Calculated properties

At the HSE06 on r2SCAN geometries level, an In atom (bonded to 6 O; 3.24 Å from the defect) at interstitial H (charge -1; as a hydroxyl; nearest metals In at 2.7 Å, In at 2.8 Å, In at 2.9 Å, In at 3.0 Å and In at 3.1 Å) in non-crystalline In₂O₃ (remark: such values missed their lab check, which had only other elements; a learned potential made the glass; it may ionize in a larger cell; metals trap two of the electrons, and in HSE06 such forms are almost never as stable as charge +1) shows a quadrupole coupling C_Q of ¹¹⁵In of 95 MHz.

According to LAK on r2SCAN geometries, an In atom (bonded to 5 O at 2.04 to 2.20 Å) in amorphous In-Ga-Zn oxide (In:Ga:Zn = 4:2:3) (defect-free, quenched sample 1) (remark: such values missed their lab check, which had only other elements; a learned potential made the glass) has a quadrupole coupling C_Q of ¹¹⁵In of -129 MHz.

At the r2SCAN meta-GGA level, an In atom (bonded to 5 O; to 4 O without the defect; 2.86 Å from the defect) at interstitial H (charge -1; as a hydroxyl; nearest metals Ga at 2.3 Å, Ga at 2.8 Å, In at 2.9 Å, Zn at 2.9 Å and In at 3.3 Å) in amorphous indium gallium zinc oxide with an atomic ratio of In:Ga:Zn = 2:2:1 (remark: such values missed their lab check, which had only other elements; a learned potential made the glass; metals trap two of the electrons, and in HSE06 such forms are almost never as stable as charge +1; includes a lasting rearrangement of the glass) shows a quadrupole coupling C_Q of ¹¹⁵In of -214 MHz and a field-gradient asymmetry η of 0.41.

At the HSE06 on r2SCAN geometries level, an In atom (bonded to 6 O at 2.07 to 2.31 Å) in amorphous indium gallium zinc oxide with an atomic ratio of In:Ga:Zn = 4:1:1 (sample 1, generated by quenching, no defect introduced) (remark: such values missed their lab check, which had only other elements; a learned potential made the glass) shows a quadrupole coupling C_Q of ¹¹⁵In of -212 MHz.

At the LAK on r2SCAN geometries level, an In atom (bonded to 5 O; to 6 O without the defect; 2.64 Å from the defect) at an O vacancy (charge +2; the missing O was bonded to 3 In and 1 Ga; nearest metals Ga at 2.1 Å, In at 2.3 Å, In at 2.6 Å, In at 2.6 Å and Ga at 3.3 Å) in InGaZnO₄ in a low-density amorphous state at 5.53 g/cm³ (remark: such values missed their lab check, which had only other elements; a learned potential made the glass; includes a lasting rearrangement of the glass) shows a quadrupole coupling C_Q of ¹¹⁵In of 427 MHz.

According to LAK on r2SCAN geometries, an In atom (bonded to 6 O at 2.14 to 2.32 Å) in amorphous indium gallium zinc oxide with an atomic ratio of In:Ga:Zn = 3:1:2 (sample 6, generated by quenching, no defect introduced) (remark: such values missed their lab check, which had only other elements; a learned potential made the glass) has a quadrupole coupling C_Q of ¹¹⁵In of -128 MHz.

According to HSE06 on r2SCAN geometries, an In atom (bonded to 6 O; to 5 O without the defect; 3.90 Å from the defect) at an O vacancy (charge 0; the missing O was bonded to 1 In and 3 Zn; nearest metals Zn at 1.8 Å, Zn at 1.8 Å, Zn at 1.8 Å, In at 2.2 Å and Zn at 3.1 Å) in a-In-Zn-O (cation ratio In:Zn = 1:3) (remark: such values missed their lab check, which had only other elements; a learned potential made the glass; includes a lasting rearrangement of the glass) has a quadrupole coupling C_Q of ¹¹⁵In of -240 MHz.

At the r2SCAN meta-GGA level, an In atom (bonded to 6 O at 2.11 to 2.32 Å) in amorphous In-Ga-Zn oxide (In:Ga:Zn = 5:1:3) (defect-free, quenched sample 3) (remark: such values missed their lab check, which had only other elements; a learned potential made the glass) shows a quadrupole coupling C_Q of ¹¹⁵In of -168 MHz and a field-gradient asymmetry η of 0.09.